Simulation summary

[HSE06 (relaxed in HSE06)] amorphous indium zinc oxide (5:1 In:Zn) with one O replaced by F, threefold O site in the pristine host, with Zn at 1.93 Å and In at 2.10 and 2.14 Å (remark: a learned potential made the glass; not checked against measurements; one site in one model): O-vacancy filling reaction energy vs. ½F2 (q_empty = 0, q_filled = +1, E_F at CBM, favorable below zero) = -5.34 eV, O-vacancy filling reaction energy vs. ½F2 (q_empty = +2, q_filled = +1, E_F at CBM, favorable below zero) = -3.92 eV
[DFT (r2SCAN)] N on O's site in amorphous In-Ga-Zn oxide (In:Ga:Zn = 1:4:1), mean over sites (remark: a learned potential made the glass; not checked against measurements, and a related check on crystals missed): O-vacancy filling reaction energy vs. ½N2 (q_empty = 0, q_filled = -1, E_F at CBM, favorable below zero) = -0.11 eV, O-vacancy filling reaction energy vs. ½N2 (q_empty = +2, q_filled = -1, E_F at CBM, favorable below zero) = -0.27 eV